Calculated properties

hybrid DFT (HSE06) predicts that a (110) film of Au2Al (about 8 Å thick, with Ga for the outermost Al) has a calculated energy band gap of 0.00 eV.
HISS predicts that monoclinic IrCo7Ni2 (C2/m, monoclinic) has a density of states within about 0.2 eV of the Fermi energy of 0.205 states/eV per atom, a spin polarisation near the Fermi level of 5.15 % and a maximum spin magnetic moment on a single atom of 2.252 μ_B.
SevenNet-0 (machine-learned potential) gives the (110) surface of ZrPdNiSn (F-43m) (9.1 Å film) a surface energy per unit area of 0.86 J/m^2.
hybrid DFT (HSE06) gives Zn substituting for Mg in Mg2MoPd9 (P4/mmm) (1 in 8) a density of states within about 0.4 eV of the Fermi energy of 0.452 states/eV per atom.
DFT (PBEsol) gives tetragonal HfZr2Zn3 (P4/mmm, tetragonal) a ΔEf of -0.27 eV atom⁻¹.
hybrid DFT (HSE06) predicts that neutral antisite titanium on the chromium sublattice in cubic TiTaCr4 (F-43m, cubic) (24-site supercell) has a density of states within about 0.4 eV of the Fermi energy of 0.382 states/eV per atom.
DFT (LDA) predicts that tetragonal Sc8Ru2ZnCu (I4/mmm, tetragonal) has a calculated energy band gap of 0.00 eV.
hybrid DFT (HSE06) predicts that the (010) surface of BiGaO3 (Pmc21) (11.8 Å film) has a calculated smallest valence-to-conduction band gap at the same k-point of 3.040 eV.
DFT (PBEsol) predicts that the orthorhombic MgPd2(010) surface (Pnma, orthorhombic) (8.2 Å thick) has a density of states within about 0.2 eV of the Fermi energy of 0.340 states/eV per atom.
r2SCAN+SOC predicts that the (100) surface of SrAgTeF (P4/nmm) (10.7 Å film) has a surface energy per unit area of 0.59 J/m^2.
WC predicts that Cu substituting for Co in BaCo2P4 (I4/mmm) (1 in 8) has a density of states within about 0.4 eV of the Fermi energy of 0.566 states/eV per atom.
GAM gives the hexagonal IrGa2(10-10) surface (P-62m, hexagonal) (18.4 Å thick) (remark: doubtful: it includes the strain energy of another functional's geometry) a surface energy per unit area of 1.46 J/m^2.
AM05 predicts that neutral antisite aluminum on the hafnium sublattice in tetragonal HfNi4Al3 (P4/mmm, tetragonal) (32-site supercell) has a density of states within about 0.4 eV of the Fermi energy of 0.504 states/eV per atom.
DFT (r2SCAN) gives Al substituting for Ge in Sn2GeSi9 (P3m1) (1 in 4) a lattice parameter a of 3.957 Å, a c-axis length of 19.93 Å, an average distance from the impurity site to the 4 nearest atoms of 2.525 Å and a relative change in volume per atom of 0.070 %.
vdW-DF2 predicts that a sheet of Hf4ZrS8Te2 (C2/m) (2 layers) has an ionisation energy of 5.17 eV.
HSE12 predicts that the monoclinic LaTl5Te4(100) surface (C2/m, monoclinic) (9.9 Å thick) (remark: doubtful: it includes the strain energy of another functional's geometry) has a surface energy per unit area of 0.06 J/m^2.
DFT (PBEsol) gives monoclinic KRb2Ag3O6 (P2/m, monoclinic) a V/N of 16.6 Å³/atom.
r2SCAN+D3(BJ) gives the orthorhombic Sr2SnO4(110) surface (Cmce, orthorhombic) (13.0 Å thick) a surface energy per unit area of 1.50 J/m^2.
DFT (LDA) predicts that F substituting for B (site 2 of 6) in Na3B20 (P2/m) (1 in 40) (remark: doubtful: it includes the strain energy of another functional's geometry) has an energy of substitution of 0.37 eV.
GW (G0W0@HSE06) predicts that orthorhombic Ba3SrO4 (Amm2, orthorhombic) has a calculated energy band gap of 3.43 eV.
HISS gives NaLi2AsO4 (Pmn21) a calculated smallest valence-to-conduction band gap at the same k-point of 7.346 eV.
rev-vdW-DF2 gives the tetragonal Hf2PdCu(110) surface (P4/mmm, tetragonal) (9.2 Å thick) (remark: doubtful: it includes the strain energy of another functional's geometry) a surface energy per unit area of 1.91 J/m^2.
optB88-vdW gives tetragonal Zr2CuAs4 (P-4m2, tetragonal) a density of states within about 0.4 eV of the Fermi energy of 0.272 states/eV per atom.
r2SCAN+D4 gives neutral antisite silver on the lanthanum sublattice in cubic LaAg5 (F-43m, cubic) (24-atom cell, La-rich growth conditions) a ΔEf of 2.48 eV.
HSEsol predicts that a slab cut parallel to the (10-10) plane of CsBr (thickness of about 13 Å, with substitution of the outermost Cs by Rb) has an electron affinity of 0.92 eV.
GW (G0W0@HSE06) predicts that germanium incorporated on the nitrogen sublattice (6-fold site) in wurtsalt ZnZrN2 (1/18 substitution) has a calculated occupied-unoccupied gap of 0.946 eV.
r2SCAN+SOC predicts that the tetragonal MgZr2Mo(110) surface (P4/mmm, tetragonal) (9.6 Å thick) has a workfunction of 4.18 eV.
hybrid DFT (HSE06) predicts that the trigonal BaTa2O6(11-20) surface (P-31m, trigonal) (8.0 Å thick) has a calculated energy band gap of 5.48 eV. Experiment gives bulk BaTa2O6 (orthorhombic) a band gap of 4.1 eV.
MS1 predicts that the monoclinic Mg2Ir3Zn6(001) surface (C2/m, monoclinic) (9.5 Å thick) has a density of states within about 0.2 eV of the Fermi energy of 0.368 states/eV per atom.
hybrid DFT (HSE06) gives the triclinic NaSO4(001) surface (P-1, triclinic) (17.3 Å thick) an electron affinity of 1.80 eV.
MACE-MPA-0 (machine-learned potential) predicts that lithium incorporated on the germanium sublattice in L12 Ni3Ge (Pm-3m, cubic) (1/8 substitution) has an energy of substitution of 0.96 eV.
hybrid DFT (HSE06) predicts that tellurium incorporated on the molybdenum sublattice in wolframite-type MgMoO4 (with 25% tellurium) has a lattice parameter a of 4.690 Å, a length of lattice vector b of 5.668 Å, a c-axis length of 4.916 Å, an average distance from the impurity site to the 4 nearest atoms of 1.889 Å and a relative change in volume per atom of 0.357 %.